Simulation summary

La₂Au₆Tl (#164) by r2SCAN → energy of formation -0.62 eV per atom
As₂O₃ (#11) by r²SCAN+D3(BJ) → density 4.183 g/cm³, mean distance to the nearest neighbour 1.801 Å, lattice constant a 6.430 Å, lattice constant b 7.534 Å, lattice constant c 6.765 Å, β of the conventional cell 106.5 ° [experiment: As2O3 (amorphous): density 3.702 g/cm³]
Mn₃Si₄ (#139), AFM stacking of FM (100) layers by MS-B86bl (remark: doubtful: it includes the strain energy of another functional's geometry) → energy relative to the ferromagnetic start 6.52 meV per Mn atom
C₂₂H₈NiO₆S₁₂ (#14) by rev-vdW-DF2 → theoretical band gap 0.56 eV
V₆MoFe (#123), (001) biaxial strain, ε = +1.6% by r2SCAN → density of states within about 0.2 eV of the Fermi level 1.020 states/eV per atom, mean in-plane stress, positive in tension 5.538 GPa
CsHSb₂MoO₉ (#14) by PBEsol (remark: doubtful) → hole mass (harmonic mean over directions) 6.856 m_e
RuGe (#12), uniaxial [001] strain of +2% by PBEsol → volume 15.0 Å³ per atom
TaAl (Pm-3m) by PET-OMat-S (machine-learned potential) → volume 16.7 Å³ per atom
CClF₃ (#36), under 1.5 GPa pressure by r²SCAN+rVV10 → volume 13.7 Å³ per atom
MgCd2Zn2O5 (Cc) by HSE06 → volume 13.6 Å³ per atom
In2B2N3Sb (Imm2) by PBEsol → energy of formation 0.14 eV per atom
CoRhNi10 (I4/mmm) by mBEEF → net moment 0.86 μB per atom